First-principles data

Formula	Case	Functional	Remark	NQCC C_Q for ¹⁷O [MHz]
InGaZnO4 in the amorphous state	O atom (bonded to 2 In and 1 Ga; to 2 In, 1 Ga and 1 Zn without the defect; 2.63 Å from the defect) at an O vacancy (charge 0; the missing O was bonded to 2 Ga and 1 Zn; nearest metals In at 2.1 Å, Zn at 2.1 Å, Ga at 2.2 Å, Ga at 2.9 Å and In at 3.2 Å)	HSE06 on r2SCAN geometries	such values missed their lab check; a learned potential made the glass	4.36